DFT results

cubic C4TaW3 in Pm-3m, #221 by PBEsol (remark: doubtful: the cell and its end members may not have kept one structure) -> energy relative to the composition-weighted average of TaC and WC in their Fm-3m forms -12.13 meV atom⁻¹